1. orthorhombic FeMn2Pt2Ni4 (Immm): HSE06 hybrid DFT (remark: not the ground state; doubtful: it relaxed to a cell whose proportions differ from the given one's by over 8%) net magnetic moment 1.73 μB/atom
2. tetragonal Al2TeSe4 (I4/m), (001) plane strained biaxially by +2%: HSE06 hybrid DFT calculated band gap 2.24 eV
3. VSn2S3Se3 (R3): r2SCAN+D3(BJ) volume 23.1 Å³/atom
4. trigonal Mg2Pd3Sn (P-3m1): PET-OMat-S (machine-learned potential) lowest optical phonon at the zone centre (negative if imaginary) 75.03 cm⁻¹
5. Mn2FeCo (Pmm2), at 4 GPa: OFR2 volume 9.9 Å³/atom
6. tetragonal Hf2NbCN2 (I4/mmm): SCAN density of states within about 0.2 eV of the Fermi level 0.267 states/eV per atom
7. monoclinic In4Sb3P (Cm): PET-MAD-S 1.6 (machine-learned potential) bulk modulus 47 GPa
8. NbAuZn2 (Cmmm): HSE06 hybrid DFT volume 16.0 Å³/atom
9. rhombohedral CoRuF6 (R-3), at p = 3 GPa: DFT (PBEsol) volume 11.5 Å³/atom
10. tetragonal MgCdSi2P4 (I-4): HSEsol hole mass (harmonic mean over directions) 0.357 m_e, energy of mixing from MgSiP2 and CdSiP2 in the I-42d structure -2.502 meV/atom
11. tetragonal Ta3Sc2Zn (P4/mmm): LDA (VWN) density of states within about 0.2 eV of the Fermi level 1.036 states/eV per atom
12. ScZrRh2 (P4/mmm): MACE-MPA-0 (machine-learned potential) lowest optical phonon at the zone centre (negative if imaginary) 100.8 cm⁻¹